Simulation summary

formula & system & method & remark & result \\
\hline
bare Ru(0001) & reaction Hf(OtBu)4 → C16H35HfO4* + H* (by C-H scission; Hf(OtBu)4 = tetrakis(tert-butoxo)hafnium) at a full inhibitor layer of 3-hexyne (bound by hexyne → C6H9* + ½ H2; 3.2 per nm²), 1.57 nm² cell & optB88-vdW//r2SCAN+rVV10 & not checked against measurements; the inhibitors move aside, over an unknown barrier & adsorbed-product state energy with respect to the isolated reactants 0.58 eV \\
splitting of chemisorbed SiCl$_{3}$I into adsorbed SiCl$_{2}$I and a chlorine adatom on Si-terminated MoSi$_{2}$(112) with the tetragonal structure & - & optB88-vdW//rev-vdW-DF2 & not checked against measurements & ΔE of reaction with adsorbates at infinite separation -1.52 eV \\
W(110) with 3.5 F per nm² on its terrace & etch step *WF3 + *F → WF4(g) (the W is an adatom, and takes F from the terrace), 1.13 nm² cell & rev-vdW-DF2//r2SCAN+rVV10 & not checked against measurements & E$_{rxn}$ to the adsorbed product state 0.22 eV \\
clean anatase TiO$_{2}$(001) & etch step HBr(g) → Br (on 1 Ti) + H (on 1 O) (HBr splitting its H-Br bond, starting over Ti and O), simulation cell with a 1.28 nm² cross-section parallel to the surface & HSE06-D3(BJ)//r2SCAN+rVV10 & not checked against measurements & reaction energy relative to the separated reactants -2.50 eV \\
amorphous Al2O3 with 7.2 OH per nm² & reaction O-H* + Hf(NEtMe)4 → O-Hf(NEtMe)3* + HNEtMe (Hf(NEtMe)4 = tetrakis(ethylmethylamido)hafnium), 2.22 nm² cell & rev-vdW-DF2//r2SCAN+rVV10 & not checked against measurements; one patch of a glass that a learned potential made; the slab has a lower form & adsorbed-product state energy with respect to the isolated reactants -1.71 eV; reaction energy from the separated reactants to the separated products -1.66 eV; product desorption energy 0.05 eV \\
clean Mo(110) & reaction Mo-[C5H13O2Si]* + MoO2Cl2 → Mo-MoOCl2(O[C5H13O2Si])* at a full inhibitor layer of trimethoxy(propyl)silane (bound by Si(nPr)(OMe)3 → SiC5H13O2* + CH2O* + ½ H2; 2.0 per nm²), cell footprint 1.54 nm² & rev-vdW-DF2//r2SCAN+rVV10 & not checked against measurements & adsorbed-product state energy with respect to the isolated reactants -1.77 eV \\
amorphous SiO2 with 1.4 free OH per nm² & etch step (*O)2SiF2 + HF(g) + HF(g) → (*O)SiF3 + *OH + HF(g) (HF breaking the Si-O back bond, with a second HF as the proton's relay; once the site has reacted with 1 HF), at the Si that starts bonded to F at 1.58, F at 1.58, O at 1.59 and O at 1.60 Å, whose 1.60 Å bond breaks, 1.45 nm² cell & HSE06-D3(BJ)//r2SCAN+rVV10 & not checked against measurements; one patch of a glass that a learned potential made; one site of one small amorphous model; the surface is metastable, as it has a lower form & reaction energy from separated reactants to separated products -0.33 eV; reaction energy E$_{rxn}$ (separated reactants to separated products, best of the sites sampled) -0.55 eV; energy of the adsorbed products relative to the separated reactants -0.78 eV \\
reaction Zr(CH3NCH2)(N(CH3)2)2(Cp)* → Zr(N(CH3)2)2(Cp)* + CH3NCH2* on Si-terminated ZrSi2(021) (axes c < a < b) & - & optB88-vdW//rev-vdW-DF2 & this method puts whole depositions too far uphill & ΔE of reaction with adsorbates at infinite separation -0.62 eV \\
the reaction SiI2OCH(CH2N(CH3)2)(CH3)* → dmap* + SiI2* on Ni/Si-terminated NiSi(111) & dmap: 1-dimethylamino-2-propoxide & RPBE//rev-vdW-DF2 & not checked against measurements; the surface itself rearranges; a bond is so stretched that an adsorbate may be little more than its pieces & ΔE of reaction with adsorbates at infinite separation -0.49 eV \\
dissociation of adsorbed CH$_{3}$CHC into adsorbed CH$_{2}$CHC and H on Ir(211) & - & optB88-vdW//rev-vdW-DF2 & not checked against measurements & ΔE of reaction with adsorbates at infinite separation -0.43 eV \\
AlN(10-10), with one NH2 on each top Al and one H on each top N & reaction N-AlMeCl* + H → N-AlCl(CH2)* + H2 (hydrogen abstraction by a radical; following N-H* + AlMe2Cl → N-AlMeCl* + CH4; the grafted Al is bonded to one N and one NH2 of the surface), 0.93 nm² cell & r2SCAN+rVV10 & not checked against measurements & reaction energy from separated reactants to separated products -0.28 eV; ΔE (separated reactants → adsorbed products, before desorption) -0.33 eV; desorption energy E$_{des}$ of the gaseous product 0.05 eV \\
the reaction CH2CCHCHCHCHCHCH* → CHCHCHCHCHCHCCH* + H* on Al-terminated θ-CuAl2(001) & - & RPBE//rev-vdW-DF2 & not checked against measurements & ΔE of reaction with adsorbates at infinite separation 0.43 eV \\
surface reaction cyclo[CH$_{2}$CH$_{2}$CH$_{2}$CH$_{2}$CHCH](ads) → cyclo[CH$_{2}$CH$_{2}$CH$_{2}$CHCHCH](ads) + H(ads) on TiN(100) with mixed N/Ti termination & - & optB88-vdW//rev-vdW-DF2 & not checked against measurements & ΔE of reaction with adsorbates at infinite separation 0.50 eV \\
elementary step SiI$_{2}$OCH(CH$_{3}$)$_{2}$* + * → SiIOCH(CH$_{3}$)$_{2}$* + I* on C54-TiSi$_{2}$(111) with Si termination & - & RPBE//rev-vdW-DF2 & not checked against measurements & ΔE of reaction with adsorbates at infinite separation -0.22 eV \\
hydroxylated monoclinic ZrO2(-111), with 4.5 bridging OH per nm² & reaction O-[C3H9Si]* + MoO2Cl2 → O-MoO2Cl* + [C3H9Si]Cl at a full inhibitor layer of (dimethylamino)trimethylsilane (bound by SiMe3(NMe2) + H* → SiC3H9* + C2H7N; 3.0 per nm²), 1.33 nm² cell & ωB97M-V//r2SCAN+rVV10 & not checked against measurements & adsorbed-product state energy with respect to the isolated reactants -1.07 eV; reaction energy from the separated reactants to the separated products -0.72 eV \\
Si(111), with one Br on each top Si atom & etch step (*Si)3SiBr + H(g) → Si-H-Si, with the radical bridging the two atoms whose bond has parted (H• breaking the Si-Si back bond), 1.15 nm² cell & rev-vdW-DF2//r2SCAN+rVV10 & not checked against measurements; its electronic state is in doubt & reaction energy relative to the separated reactants -0.72 eV \\
clean Re(0001) & etch step CCl4(g) → CCl3 (on 2 Re) + Cl (on 3 Re), where the CCl3 is held only through its Cl, with no bond from its C to the surface (CCl4 breaking its C-Cl bond), simulation cell with a 1.05 nm² cross-section parallel to the surface & RPBE//r2SCAN+rVV10 & not checked against measurements; a far lower form of the product probably exists & reaction energy relative to the separated reactants -0.76 eV \\
reaction Al(CH3CH(CH2)CH3)(Cp)* → Al(CH3CH(CH2)CH3)* + (Cp)* on Al-terminated Al3Ti(110) & - & rev-vdW-DF2 & this method puts whole depositions too far uphill & ΔE of reaction with adsorbates at infinite separation -0.04 eV \\
Mo(NH$_{2}$)(CO)$_{3}$* decomposition to Mo(NH)(CO)$_{3}$* + H* over Mo/N-terminated β-Mo$_{2}$N(001) & - & r2SCAN+rVV10//rev-vdW-DF2 & this method puts whole depositions too far uphill & ΔE of reaction with adsorbates at infinite separation -0.14 eV \\
clean Cu(111) & reaction SiMe2(NMe2)2 → C6H17N2Si* + H* (by C-H scission; SiMe2(NMe2)2 = bis(dimethylamino)dimethylsilane), cell footprint 0.88 nm² & optB88-vdW//r2SCAN+rVV10 & not checked against measurements & reaction energy before product desorption, relative to the separated reactants, with the surface annealed -0.18 eV \\
surface step AlI$_{3}$* + ScBr$_{3}$* → AlBrI$_{3}$* + ScBr$_{2}$* on the Al/Sc-terminated (111) face of Al$_{3}$Sc & - & optB88-vdW//rev-vdW-DF2 & this method puts whole depositions too far uphill & ΔE of reaction with adsorbates at infinite separation 1.51 eV \\
reaction Ir(Me-amd)* + H* → Ir* + HMe-amd* on Si-terminated IrSi(011) (axes b < a < c) & HMe-amd: N,N'-dimethylacetamidine, Me-amd: N,N'-dimethylacetamidinate & optB88-vdW//rev-vdW-DF2 & this method puts whole depositions too far uphill & ΔE of reaction with adsorbates at infinite separation 0.49 eV \\
amorphous SiC:H dielectric whose H atomic fraction is 42% (represented by Si$_{40}$C$_{44}$H$_{60}$) & reaction Si-C + HF → Si-F + H-C of one molecule with one Si-C bond, minimum from a search over such bonds & rev-vdW-DF2 on r2SCAN+rVV10 geometries & the same calculation in r2SCAN+rVV10 missed its lab check on reaction energies; the glass is a bond-switching model & product-state energy with the free molecule plus empty glass as the zero of energy (negative = more stable) -1.90 eV \\
*HN(CH$_{3}$)$_{2}$ → *CH$_{3}$NHCH$_{2}$ + *H on the Al/Co-terminated CoAl(110) facet & - & r2SCAN+rVV10//rev-vdW-DF2 & not checked against measurements; the slab's lower magnetic state isn't used & ΔE of reaction with adsorbates at infinite separation -0.42 eV \\